DFT results

hydroxylated α-cristobalite SiO₂(101) (single silanols, 4.9 OH/nm²), surface O atom (bonded to Si, and to Ni of the adsorbate; 0.2 Å below the adsorbate-free surface's top heavy atom) beside the adsorbed product of the step O-Ni(acac)* + N2H4 → O-Ni(NHNH2)* + Hacac (earlier: Ni(acac)2 binds at O-H and loses acac as Hacac), adsorbate coverage of 0.61 per nm²; r2SCAN ΔSCF on r2SCAN+rVV10 geometries (remark: its lab check passed, but had no case like this; the product may have lower forms); BE(O 1s) relative to E_vac of the surface prior to adsorption (single-line experimental calibration): 535.73 eV; O 1s core-level shift with respect to the substrate line: -2.24 eV; initial-state O 1s chemical shift referenced to the substrate signal: -1.68 eV; O 1s core-level shift from the substrate line (final-state part only): -0.56 eV
monoclinic HfO2 [P21/c], interstitial Ni, net spin 0 μB at charge 0 and 1 μB at charge -1; HSE06 (remark: one charge is never the lowest (negative U)); acceptor ionization energy (0/-): 5.42 eV; Ec − ε(0/-): 0.30 eV
amorphous-phase GeSe₂, one CO2 molecule, lowest-energy site in one cell, centered 1.73 Å from the nearest atom of the pristine glass, shortest contact O–Se 3.04 Å; rev-vdW-DF2 on r2SCAN+rVV10 geometries (remark: not checked against measurements; a learned potential made the glass; counted from a lower form of the glass); solution energy (relative to the free gas, negative if bound): -0.38 eV
4H-SiC (P63mc) with Mn on 6.25% of the Si sites (3.0×10²¹ cm⁻³), periodic array of neutral dopants, site beside 4 C (quasi-cubic), at the undoped r2SCAN lattice, site symmetry 3m, no spin-orbit coupling; HSE06 on r2SCAN geometries (remark: not checked against measurements; another form is close in energy, and other methods may prefer it; the conduction band edge is ill-defined); ΔE on doping (lowest sublevel of the split CB edge, majority spin): 0.052 eV; fraction of the majority-spin conduction-band-edge spectral weight in the lowest of its split levels: 47 %; shift ΔE of the second-lowest CBM-derived majority-spin level upon doping: 0.416 eV; w2 of the split conduction band minimum (majority spin): 16 %; majority-spin doping-induced shift of the third-lowest split conduction band edge level: 0.537 eV; spectral weight of the third-lowest level into which the conduction band edge splits, majority spin: 11 %
wurtzite gallium nitride, Fe_Ga-F_N associate, charge +2, spin 5/2, about Cs symmetry, nucleus: Ga with 4 N at 1.93 to 1.96 Å, 3.2 Å from the atom with the most spin, mean of 2 alike, the higher in isotropic coupling's size of 2 such; r2SCAN on HSE06 geometries (remark: the isotropic part lacks core polarization; in a test radical the isotropic part was over 25% off the all-electron value); gallium-69 contact hyperfine constant: 8.30 MHz; ⁶⁹Ga anisotropic hyperfine parameter b (A∥ = a + 2b): 1.43 MHz
4H-silicon carbide, Cl_C-C_Si associate, on the hexagonal site of C and the quasi-cubic site of Si, magnetic moment 1 μB at charge +2 and 0 μB at charge +1, metastable configuration at charge +2; HISS (remark: such barriers missed their lab check, and real ones can be far lower); classical activation energy for hole capture at charge +1, from the CC diagram: 0.61 eV; non-radiative hole-capture barrier by Marcus theory, starting from charge state +1: 1.13 eV
HfSiO4 [I41/amd], Si on Hf's site next to Si on Hf's site, charge -2, atom: O with 1 Si at 1.58 Å and 1 Hf at 2.06 Å, 2.2 Å from the defect; HSE06 ΔSCF on r2SCAN geometries (remark: such values missed their lab check); O 1s XPS chemical shift relative to the defect-free host: -1.97 eV
rutile titanium dioxide, Rh_Ti, total spin moment of 1 μB in the 0 charge state and 0 μB in the -1 charge state; DD-r2SCAN + one-dimensional multiphonon theory with HSE06 coupling (remark: depends on the cell's size; the host also self-traps holes; other routes probably dominate; such values missed their lab check badly, and real capture can be far faster); direct nonradiative multiphonon hole capture cross section at room temperature, initial charge state -1: 6.5e-16 cm²
gas-phase ligand-exchange reaction GaF₃ + SiH(CH₃)₃ → GaHF₂ + SiF(CH₃)₃; transition-state theory with Eckart tunneling on ωB97M-V//ωB97X-D3(BJ) (remark: not checked against measurements; overstated, as the saddle lies below the reactants); log10 per-collision reaction probability (HPL, 100 °C): -2.2; log10 per-collision reaction probability (HPL, 200 °C): -2.8; log10 per-collision reaction probability (HPL, 300 °C): -3.2; log10 per-collision reaction probability (HPL, 400 °C): -3.5
complex of ZrClF₃ with TiCl₃F formed when ZrF₄ and TiCl₄ exchange ligands in the gas phase, spin singlet; ωB97M-V//ωB97X-D3(BJ) (remark: not checked against measurements); enthalpy relative to the separated reactants at 298 K: -53.7 kJ mol⁻¹
amorphous InGaZnO4, O atom (bonded to 1 In and 2 Ga; 2.90 Å from the defect) at an O vacancy holding two H (charge 0; as one H on metal and a hydroxyl; the missing O was bonded to 3 In; nearest metals In at 2.0 Å, In at 2.2 Å, In at 2.3 Å, Zn at 3.0 Å and In at 3.2 Å); LAK on r2SCAN geometries (remark: such values missed their lab check; a learned potential made the glass; includes a lasting rearrangement of the glass); NQCC C_Q for ¹⁷O: 4.94 MHz
aqueous-phase H₂F₃⁻ attack cleaving the B–O linkage of a BF₂-OSi(OH)₃ cluster representing borosilicate glass, with 3 extra explicit water molecules and 1 M etchant, via an associative route; PBE0-D3(BJ)/SMD//B3LYP-D4 (remark: this method missed its lab check); Gibbs energy change ΔG for forming the prereaction complex from the separated reactants at 25 °C: 4.5 kJ mol⁻¹; free-energy difference at 25 °C (first intermediate, an adduct, minus separated reactants): -40.7 kJ mol⁻¹; relative Gibbs energy of the adduct INT2 (25 °C, separated reactants as zero): -22.3 kJ mol⁻¹; Gibbs energy of the third transition state relative to the separated reactants (B-F forms and B-O breaks, 25 °C): 24.4 kJ/mol; relative Gibbs energy of the post-reaction complex (25 °C, separated reactants as zero): -73.0 kJ mol⁻¹